Mg2WRh3 (P4/mmm, #123), neutral point defect O_{i}, 24 atoms per supercell, pure elements as reference / DFT (PBEsol) / defect formation energy: -1.95 eV
Ga4Al3P3As4 (R3m), neutral P interstitial, 42-atom cell, from the pure elements / r2SCAN meta-GGA / defect formation energy: 3.22 eV
Cd3Hg4ZnS8 (Pm, #6), neutral point defect Cu_{i}, 32 atoms per supercell, pure elements as reference / r2SCAN+SOC (remark: doubtful: it includes the strain energy of another functional's geometry) / defect formation energy: 1.51 eV
LaRhAl11 (P-1, #2), neutral point defect Vac_{Al} (next to 12 Al, 1 La and 1 Rh), 26 atoms per supercell, pure elements as reference / HSE06 hybrid DFT (remark: doubtful: it includes the strain energy of another functional's geometry) / defect formation energy: 0.79 eV
Pd2S3 (Pmmn), neutral Pd vacancy, 30-atom cell, Pd-rich / HSE06+D3(BJ) (remark: doubtful: it includes the strain energy of another functional's geometry) / defect formation energy: 3.06 eV
CoPdNi5 (I4mm), neutral Pd-on-Ni antisite (site 5 of 5), 35-atom cell, from the pure elements / MACE-MPA-0 (machine-learned potential) / defect formation energy: 0.11 eV
Na2BiInSe4 (P2/m, #10), neutral point defect Bi_{Na} (site 1 of 2), 32 atoms per supercell, pure elements as reference / SevenNet-0 (machine-learned potential) / defect formation energy: 1.47 eV
Ga2AlBAs4 (R3m), neutral Al vacancy, 72-atom cell, from the pure elements / r2SCAN+rVV10 (remark: doubtful) / defect formation energy: 3.31 eV
Ag6InSn (P-6m2, #187), neutral point defect Sn_{i}, 24 atoms per supercell, pure elements as reference / DFT (PBEsol) (remark: doubtful) / defect formation energy: 3.00 eV
Hf4GePN2 (P-6m2, #187), neutral point defect O_{i}, 32 atoms per supercell, pure elements as reference / DFT (PBEsol) / defect formation energy: -2.13 eV
TiSi2C3 (Cm, #8), neutral point defect C_{i}, 48 atoms per supercell, pure elements as reference / DFT (PBEsol) / defect formation energy: 1.45 eV
VZn2Ga (P4/mmm), neutral O interstitial, 32-atom cell, from the pure elements / r2SCAN meta-GGA / defect formation energy: -1.17 eV
K2Ca2SbBi (P4mm), neutral K vacancy (next to 1 Sb), 24-atom cell, from the pure elements / BEEF-vdW (remark: doubtful: it includes the strain energy of another functional's geometry) / defect formation energy: 2.02 eV
C40 niobium digermanide, neutral point defect Vac_{Ge}, in the germanium-rich limit, using a cell of 27 atoms / PET-OMAD-S (machine-learned potential) / defect formation energy: 1.49 eV
In8As7Sb (R3, #146), neutral point defect Vac_{In} (site 4 of 4), 32 atoms per supercell, pure elements as reference / r2SCAN meta-GGA / defect formation energy: 2.24 eV
Sc2GaAlN4 (Pm, #6), neutral point defect Vac_{N} (next to 1 Al, 2 Ga and 1 Sc), 32 atoms per supercell, pure elements as reference / r2SCAN meta-GGA / defect formation energy: 3.89 eV
MoTiTe4 (P-6m2, #187), neutral point defect Vac_{Mo}, 24 atoms per supercell, pure elements as reference / rev-vdW-DF2 / defect formation energy: 2.95 eV
Ti2Si3C5 (Imm2, #44), neutral point defect Si_{Ti}, 50 atoms per supercell, pure elements as reference / HSE06 hybrid DFT (remark: doubtful: it includes the strain energy of another functional's geometry) / defect formation energy: 0.22 eV
Ta2NbIr (P42/mmc), neutral Ta-on-Ir antisite, 32-atom cell, from the pure elements / r2SCAN meta-GGA / defect formation energy: 2.01 eV
Pt2GeSn (Pmmn, #59), neutral point defect Pt_{Sn}, 32 atoms per supercell, pure elements as reference / PET-OMat-S (machine-learned potential) / defect formation energy: 1.39 eV
Cd3ZnO4 (Cmmm), neutral Zn-on-Cd antisite (site 1 of 2), 32-atom cell, from the pure elements / r2SCAN+D4 / defect formation energy: -0.31 eV
Ge7Si4C (Cm), neutral Si-on-Ge antisite (site 4 of 7), 36-atom cell, from the pure elements / HSE06 hybrid DFT (remark: doubtful: it includes the strain energy of another functional's geometry) / defect formation energy: -0.31 eV
Pd12Zn3Bi (P4/mmm, #123), neutral point defect Vac_{Pd} (site 2 of 5), 32 atoms per supercell, pure elements as reference / r2SCAN meta-GGA / defect formation energy: 0.69 eV
LaAl3Si (I4mm), neutral Al vacancy (4-fold site), 25-atom cell, from the pure elements / MACE-MPA-0 (machine-learned potential) / defect formation energy: 0.45 eV